Within r2SCAN, a Ge-on-Sb substitution (site 2 of 3) in Al₂AsSb (No. 8) (1 of 8 replaced) is found to have a density of states within about 0.4 eV of the Fermi level of 0.288 states/eV per atom.
Within PET-OMAD-S (machine-learned potential), Ag2ZnSiSe2Te2 (Fmm2) is found to have a formation energy of -0.19 eV per atom.